Computed values

crystal & symmetry & system & functional & remark & result \\
\hline
LaRhZn & Pnma, orthorhombic & r2SCAN structure, axes b < a < c & HSE06 & - & ρλ along the a axis at constant λ 28.5 ×10⁻¹⁶ Ω m²; resistivity–mean free path product for transport along b, constant-λ approximation 16.2 ×10⁻¹⁶ Ω m²; ρ₀λ product along c (constant mean free path approximation) 35.5 ×10⁻¹⁶ Ω m²; ρ·λ (constant-MFP model, with ρ taken as 3/Tr σ) 24.0 ×10⁻¹⁶ Ω m² \\
TaPt3 & Pmmn & r2SCAN structure, axes a < c < b & PBEsol & - & ρλ along the a axis at constant λ 12.9 ×10⁻¹⁶ Ω m²; resistivity–mean free path product for transport along b, constant-λ approximation 12.5 ×10⁻¹⁶ Ω m²; ρ₀λ product along c (constant mean free path approximation) 28.5 ×10⁻¹⁶ Ω m²; ρ·λ (constant-MFP model, with ρ taken as 3/Tr σ) 15.6 ×10⁻¹⁶ Ω m² \\
hexagonal vanadium disilicide & - & r2SCAN structure & HSE06 & - & ρλ along the a axis at constant λ 21.0 ×10⁻¹⁶ Ω m²; ρ₀λ product along c (constant mean free path approximation) 19.4 ×10⁻¹⁶ Ω m²; ρ·λ (constant-MFP model, with ρ taken as 3/Tr σ) 20.5 ×10⁻¹⁶ Ω m² \\
osmium & P63/mmc, hexagonal & r2SCAN structure & r²SCAN & - & ρλ along the a axis at constant λ 6.52 ×10⁻¹⁶ Ω m²; ρ₀λ product along c (constant mean free path approximation) 4.35 ×10⁻¹⁶ Ω m²; ρ·λ (constant-MFP model, with ρ taken as 3/Tr σ) 5.59 ×10⁻¹⁶ Ω m² \\
CsCu4Se3 & P4/mmm, tetragonal & r2SCAN structure & r²SCAN & - & ρλ along the a axis at constant λ 24.0 ×10⁻¹⁶ Ω m²; ρ₀λ product along c (constant mean free path approximation) 135 ×10⁻¹⁶ Ω m²; ρ·λ (constant-MFP model, with ρ taken as 3/Tr σ) 33.1 ×10⁻¹⁶ Ω m² \\
LuOs2Si2 & I4/mmm, tetragonal & r2SCAN structure & r²SCAN & - & ρλ along the a axis at constant λ 13.4 ×10⁻¹⁶ Ω m²; ρ₀λ product along c (constant mean free path approximation) 9.66 ×10⁻¹⁶ Ω m²; ρ·λ (constant-MFP model, with ρ taken as 3/Tr σ) 11.9 ×10⁻¹⁶ Ω m² \\
Zr2Ga & I4/mcm & r2SCAN structure & r2SCAN + spin-orbit coupling & - & ρλ along the a axis at constant λ 14.9 ×10⁻¹⁶ Ω m²; ρ₀λ product along c (constant mean free path approximation) 9.22 ×10⁻¹⁶ Ω m²; ρ·λ (constant-MFP model, with ρ taken as 3/Tr σ) 12.4 ×10⁻¹⁶ Ω m² \\
body-centered cubic magnesium & - & - & TASK & not checked against measurements; the lattice has imaginary phonons at 295 K in one or more functionals & ρ₀λ product (constant mean free path approximation) 11.3 ×10⁻¹⁶ Ω m² \\
Nb3Al2N & P4132, cubic & r2SCAN structure & PBEsol & - & ρ₀λ product (constant mean free path approximation) 34.8 ×10⁻¹⁶ Ω m² \\
tetrapalladium sulfide & P-421c, tetragonal & r2SCAN structure & r²SCAN & - & ρλ along the a axis at constant λ 17.8 ×10⁻¹⁶ Ω m²; ρ₀λ product along c (constant mean free path approximation) 34.0 ×10⁻¹⁶ Ω m²; ρ·λ (constant-MFP model, with ρ taken as 3/Tr σ) 21.2 ×10⁻¹⁶ Ω m² \\
Ni2NbAl & Fm-3m, cubic & r2SCAN structure & HSE06 & the lattice has imaginary phonons at 295 K in one or more functionals & ρ₀λ product (constant mean free path approximation) 13.7 ×10⁻¹⁶ Ω m² \\
RhGe4 & P3121, trigonal & r2SCAN structure & r2SCAN + spin-orbit coupling & - & ρλ along the a axis at constant λ 46.8 ×10⁻¹⁶ Ω m²; ρ₀λ product along c (constant mean free path approximation) 21.2 ×10⁻¹⁶ Ω m²; ρ·λ (constant-MFP model, with ρ taken as 3/Tr σ) 33.3 ×10⁻¹⁶ Ω m² \\
CaRu2As2 & I4/mmm, tetragonal & r2SCAN structure & HSE06 & - & ρλ along the a axis at constant λ 25.5 ×10⁻¹⁶ Ω m²; ρ₀λ product along c (constant mean free path approximation) 15.5 ×10⁻¹⁶ Ω m²; ρ·λ (constant-MFP model, with ρ taken as 3/Tr σ) 21.0 ×10⁻¹⁶ Ω m² \\
LaNiIn4 & Cmcm, orthorhombic & r2SCAN structure, axes a < c < b & LAK & - & ρλ along the a axis at constant λ 15.4 ×10⁻¹⁶ Ω m²; resistivity–mean free path product for transport along b, constant-λ approximation 32.9 ×10⁻¹⁶ Ω m²; ρ₀λ product along c (constant mean free path approximation) 17.9 ×10⁻¹⁶ Ω m²; ρ·λ (constant-MFP model, with ρ taken as 3/Tr σ) 19.9 ×10⁻¹⁶ Ω m² \\
Ta2Be17 & R-3m, rhombohedral & r2SCAN structure & HSE06 & - & ρλ along the a axis at constant λ 16.3 ×10⁻¹⁶ Ω m²; ρ₀λ product along c (constant mean free path approximation) 14.4 ×10⁻¹⁶ Ω m²; ρ·λ (constant-MFP model, with ρ taken as 3/Tr σ) 15.6 ×10⁻¹⁶ Ω m² \\
NbRhP & Pnma, orthorhombic & r2SCAN structure, axes b < a < c & r²SCAN & - & ρλ along the a axis at constant λ 18.0 ×10⁻¹⁶ Ω m²; resistivity–mean free path product for transport along b, constant-λ approximation 13.8 ×10⁻¹⁶ Ω m²; ρ₀λ product along c (constant mean free path approximation) 17.9 ×10⁻¹⁶ Ω m²; ρ·λ (constant-MFP model, with ρ taken as 3/Tr σ) 16.3 ×10⁻¹⁶ Ω m² \\